{"formula": "Ga5Al2Sb7", "sg": "P1", "case": "Si-on-Ga substitution (Si(Ga)) (site 1 of 3), on 1 of 10 sublattice sites", "xc": "r2SCAN meta-GGA", "remark": "doubtful", "substitutional energy [eV]": 1.59}
{"formula": "AgCuNiSn", "sg": "R-3m", "xc": "DFT-LDA", "N(E) within ~0.2 eV of E_F [states/eV per atom]": 0.435}
{"formula": "CoS26", "sg": "P1", "xc": "DFT-LDA", "largest single-site spin moment (m_max) [Bohr magnetons]": 0.832}
{"formula": "Mg5Pd", "sg": "P4/mmm", "case": "(101) surface, 12.4 Å thin film", "xc": "HSE06 hybrid DFT", "theoretical band gap E_g [eV]": 0.00}
{"formula": "NaBa2Ta3O9", "sg": "P-3m1", "case": "S substituting for O (4-fold site), 1 in 18", "xc": "r2SCAN meta-GGA", "substitutional energy [eV]": 3.70}
{"formula": "SrMgSc2Au4", "sg": "R-3m", "xc": "HSE12s", "N(E) within ~0.4 eV of E_F [states/eV per atom]": 0.523}
{"formula": "Nb3B2", "sg": "P4/mbm", "case": "(101) surface, 7.2 Å film", "xc": "r2SCAN meta-GGA", "N(E) within ~0.2 eV of E_F [states/eV per atom]": 0.509}
{"formula": "Sc3Te4", "sg": "Pbam", "case": "neutral Sc monovacancy (V(Sc)) (site 2 of 2), in the scandium-rich limit, using a cell of 28 atoms", "xc": "r2SCAN+SOC", "remark": "doubtful: it includes the strain energy of another functional's geometry", "energy of formation [eV]": 2.09}